Formula, Space group, System, Method, Remark, Result
ordered ZnSe0.25S0.75, No. 215, "Bi at the Se position, an ordered alloy", HSE06 hybrid DFT, this charge state isn't settled, "nearest-neighbor Bi-S distance (charge state +5) 2.54 angstrom; Bi displacement from the ideal lattice site, charge state +5 1.85 angstrom; nearest-neighbor Bi-Zn distance (charge state +2) 2.86 angstrom; Bi displacement from the ideal lattice site, charge state +2 0.02 angstrom; nearest-neighbor Bi-Zn distance (charge state +1) 2.65 angstrom; Bi displacement from the ideal lattice site, charge state +1 0.07 angstrom"
"substitutionally C-doped InAlP2 (P-4m2, 6.25% of P sites, 1.4×10²¹ cm⁻³)", -, "ordered alloy, periodic array of neutral dopants, at the undoped r2SCAN lattice, no spin-orbit coupling", HSE06 on r²SCAN geometries, this method missed its lab check, hole Drude effective mass 0.682 m0; unscreened plasma frequency 1.66 eV
Co(CO)3(NO)* → Co(CO)2(NO)* + CO* on Si-terminated CoSi2(111) with 2.7 N(CH3)2 nm⁻² preadsorbed, -, 1.12 nm² cell, optB88-vdW//rev-vdW-DF2, the same calculation in rev-vdW-DF2 missed its lab check on clean surfaces' barriers; DFT didn't follow the whole path, "intrinsic activation energy of the surface step, from the adsorbed reactant 0.61 eV"
the gas-phase protolysis SiBr2Cl2 + HCl → SiBrCl3 + HBr, -, -, r²SCAN-D4//ωB97X-D3(BJ), -, ΔrH(298 K) -7.6 kJ/mol